Computed values

When the reaction Ru(chd)(CO)3 → Ru(chd)(CO)2* + CO (Ru(chd)(CO)3 = tricarbonyl(1,3-cyclohexadiene)ruthenium) at a full inhibitor layer of trimethoxy(propyl)silane (bound by Si(nPr)(OMe)3 + H* → SiC5H13O2* + CH4O; 2.8 per nm²), less one molecule per cell, on a-SiO₂ with an OH site density of 4.1 sites/nm² (1.45 nm² supercell, gas pressure 10 Pa) is calculated with transition-state theory on optB88-vdW//r2SCAN+rVV10 (remark: not checked against measurements; an unconfirmed saddle; one patch of a glass that a learned potential made; the slab has a lower form; with estimated vibrations), the Arrhenius activation energy of the reaction from the adsorbed state at 250 °C is 1.49 eV, the common logarithm of the forward reaction rate coefficient (per second, from the adsorbed state) at 250 °C is -1.8, the log10 of the reverse rate constant in s⁻¹ at 250 °C is 11.4 and the log10 of the reactive sticking coefficient at 250 °C is -11.6.
When the reaction [C2H3O2]* + WF6 → F* + [C2H3O2]WF5 at a full inhibitor layer of acetic acid (bound by AcOH + NH2* → C2H3O2* + NH3; 4.3 per nm²), less one molecule per cell, on non-crystalline Si₃N₄ with 4.3 surface NH₂ and 4.3 surface NH per square nanometer (simulation cell cross-section 1.16 nm²) is calculated with r2SCAN+rVV10 (remark: not checked against measurements; its edge-sharing tetrahedra may be unusually reactive; one patch of a glass that a learned potential made; the by-product is still bonded; the slab has a lower form), the energy of reaction for forming the intermediate from isolated reactants (by-product not yet released) is -0.94 eV.